[DFT-LDA] In₄BP₅ (space group R3m, no. 160): electronic DOS in a window of about ±0.2 eV centered on the Fermi energy = 0.032 states/eV per atom
[N12] AgCrZr₂ (space group P4/mmm, no. 123), keeping the Zr₂MoAg lattice: electronic DOS in a window of about ±0.2 eV centered on the Fermi energy = 1.090 states/eV per atom, average Fermi velocity = 2.840 10⁵ m/s
[hybrid DFT (HSE06)] Fe₃PdPt₂ (space group P3m1, no. 156): electronic DOS in a window of about ±0.2 eV centered on the Fermi energy = 0.469 states/eV per atom, spin polarization near E_F = -43.97 %, maximum local spin moment = 3.500 μ_B
[DFT (PBEsol)] Ce2HfN2S2 (space group I4/mmm): electronic DOS in a window of about ±0.2 eV centered on the Fermi energy = 1.910 states/eV per atom, spin polarization near E_F = 90.01 %, maximum local spin moment = 0.875 μ_B
[MS2] Ga₂Au₂LuMg₂ (space group R3̄m, no. 166), keeping the Mg₂ScAu₂Ga₂ lattice: electronic DOS in a window of about ±0.2 eV centered on the Fermi energy = 0.356 states/eV per atom
[DFT-LDA] Bi₄Au₄Sr (space group I4/m, no. 87): electronic DOS in a window of about ±0.2 eV centered on the Fermi energy = 0.314 states/eV per atom
[hybrid DFT (HSE06)] SnCuU (space group P6₃/mmc, no. 194), +2% biaxial strain parallel to (0001): electronic DOS in a window of about ±0.2 eV centered on the Fermi energy = 0.511 states/eV per atom, spin polarization near E_F = 5.71 %, maximum local spin moment = 2.391 μ_B
[OFR2] Cu₇Ti (space group P6̄m2, no. 187): electronic DOS in a window of about ±0.2 eV centered on the Fermi energy = 0.543 states/eV per atom
[DFT (r2SCAN)] Ca2Pt2Hg (space group Immm): electronic DOS in a window of about ±0.2 eV centered on the Fermi energy = 0.405 states/eV per atom, Hill shear modulus = 28.93 GPa, isotropic Young's modulus in the Voigt–Reuss–Hill (VRH) scheme = 77.76 GPa, Poisson's ratio ν_H in the Hill approximation = 0.344, longitudinal sound velocity v_l (polycrystalline) = 3.486 km/s, transverse wave speed c_T in a polycrystalline solid = 1.700 km/s
[vdW-DF-cx] InRh₂Ti₂ (space group P4/mbm, no. 127), keeping the Ti₂Co₂In lattice: electronic DOS in a window of about ±0.2 eV centered on the Fermi energy = 0.633 states/eV per atom
[DFT (r2SCAN)] ordered Mg₀.₂₅Zn₀.₇₅Pt (space group I4/mmm, no. 139), -2.4% biaxial strain parallel to (100): electronic DOS in a window of about ±0.2 eV centered on the Fermi energy = 0.198 states/eV per atom, ΔE vs. the undeformed cell = 13.62 meV/atom, average in-plane stress (tensile positive) = -6.589 GPa
[HISS] Sn₂Cd₃Se₂Te₃ (space group C2/m, no. 12), +0.75% biaxial strain parallel to (001): electronic DOS in a window of about ±0.2 eV centered on the Fermi energy = 0.027 states/eV per atom